We ran r2SCAN on Cd(Mg)⁰ (site 2 of 3) in Mg₃Cd₄S₆Se (Cm) (cell size N_atoms = 28) and found that its mean outward relaxation of the nearest neighbours around the defect is 0.082 Å and its max. displacement of host atoms is 0.091 Å. When In(Sc)⁰ (next to 2 In and 10 Sc) in Sc₇In (Fm3̄m) (cell size N_atoms = 32) is calculated with r2SCAN, the mean outward relaxation of the nearest neighbours around the defect is -0.020 Å and the max. displacement of host atoms is 0.081 Å. When a neutral Sc-on-Mg antisite (site 1 of 2) in Mg3ScPt12 (P4/mmm) (32-atom cell) is calculated with r2SCAN, the mean outward relaxation of the nearest neighbours around the defect is 0.012 Å and the max. displacement of host atoms is 0.036 Å. We ran r2SCAN on V(Ba)⁰ (12-fold site) in Ba₃Ti₂S₇ (I4/mmm) (cell size N_atoms = 24) and found that its mean outward relaxation of the nearest neighbours around the defect is -0.014 Å and its max. displacement of host atoms is 0.072 Å. We ran PBEsol on V(Co)⁰ in Fe₄CoPd₂Ni (P4/mmm) (cell size N_atoms = 32) and found that its mean outward relaxation of the nearest neighbours around the defect is -0.004 Å and its max. displacement of host atoms is 0.085 Å. When Cd(Hg)⁰ in ordered Mg₀.₂₅Cd₀.₅Hg₀.₂₅Se (Pmm2) (cell size N_atoms = 32) is calculated with r2SCAN, the mean outward relaxation of the nearest neighbours around the defect is -0.021 Å and the max. displacement of host atoms is 0.023 Å. We ran PBEsol on a neutral Fe vacancy in ScFeAl2 (P4/mmm) (32-atom cell) and found that its mean outward relaxation of the nearest neighbours around the defect is -0.054 Å and its max. displacement of host atoms is 0.101 Å. We ran r2SCAN on V(Mo)⁰ (14-fold site) in Hf₅Mo₅Ge₆ (P321) (cell size N_atoms = 32) and found that its mean outward relaxation of the nearest neighbours around the defect is -0.018 Å and its max. displacement of host atoms is 0.135 Å. When V(In)⁰ (site 1 of 3) in In₃Ga₂Al₂As₇ (P1) (cell size N_atoms = 28) is calculated with r2SCAN, the mean outward relaxation of the nearest neighbours around the defect is -0.252 Å and the max. displacement of host atoms is 0.333 Å. When a neutral Te vacancy (site 1 of 3) in Mg2Cd2SeTe3 (C2) (32-atom cell) is calculated with r2SCAN, the mean outward relaxation of the nearest neighbours around the defect is -0.234 Å and the max. displacement of host atoms is 0.989 Å. We ran r2SCAN on V(As)⁰ (site 2 of 4) in In₅GaP₂As₄ (P3m1) (cell size N_atoms = 48) and found that its mean outward relaxation of the nearest neighbours around the defect is -0.145 Å and its max. displacement of host atoms is 0.292 Å. When v(Ir)⁰ in Y₂VIr₃ (R3̄m) (cell size N_atoms = 24) is calculated with r2SCAN, the mean outward relaxation of the nearest neighbours around the defect is 0.010 Å and the max. displacement of host atoms is 0.098 Å. We ran PBEsol on V(Ba)⁰ in Ba₂GaBi₅ (I4mm) (cell size N_atoms = 32) and found that its mean outward relaxation of the nearest neighbours around the defect is -0.196 Å and its max. displacement of host atoms is 0.498 Å. We ran r2SCAN on a neutral La vacancy (site 2 of 3) in SrMg6La5 (C2/m) (24-atom cell) and found that its mean outward relaxation of the nearest neighbours around the defect is -0.487 Å and its max. displacement of host atoms is 0.533 Å. When Hf(In)⁰ in Hf₂InN (P6₃/mmc) (cell size N_atoms = 32) is calculated with r2SCAN, the mean outward relaxation of the nearest neighbours around the defect is 0.011 Å and the max. displacement of host atoms is 0.054 Å. We ran r²SCAN+D3(BJ) on a neutral Sb vacancy (site 2 of 3) in Sb3Te2S (P-3m1) (48-atom cell) and found that its mean outward relaxation of the nearest neighbours around the defect is 0.032 Å and its max. displacement of host atoms is 0.627 Å.